{"compound": "the transition state for diffusion of H into the ferromagnetic Ni(111) surface", "system": "the most weakly bound atom of an adsorbed layer of 14.7 H atoms/nm² (7 per cell), with the others left on the surface, between its most stable site up to 2.15 Å deep and that 2.15 to 4.3 Å deep", "method": "rev-vdW-DF2", "perpendicular height of hydrogen measured from the outermost atoms of the clean surface [Å]": -1.94, "minimum H–Ni interatomic distance [Å]": 1.54, "minimum separation between this H and the remaining H adatoms [Å]": 3.24, "H Bader charge [e]": -0.19, "Δm of the slab [Bohr magnetons]": -3.9}